Simulation summary

With r2SCAN meta-GGA, we obtain for Sc2Ti3Si4 (Pnma) a volume per atom of 16.5 Å3/atom. With r2SCAN+U, we obtain for CuZnW2O8 (P-1) a volume per atom of 11.0 Å3/atom.